DFT results

Formula, Symmetry, Case, Theory, Remark, Result
RuN3O3I, #186, in the unit cell of RuN3O3Br, LAK, doubtful, effective mass of electrons 6.75 m0
W4GaTe4Se4, #216, -, DFT (PBEsol), -, cell volume per atom 22.8 A^3/atom
ScFeMo4, #12, -, PET-OMat-S (machine-learned potential), without LO-TO splitting, highest phonon wavenumber at q = 0 (without LO–TO splitting) 283 1/cm
ZrV2S4, #8, -, r2SCAN meta-GGA, doubtful: the gap is so narrow that the bands may be crossed or inverted, theoretical smallest direct gap 0.300 eV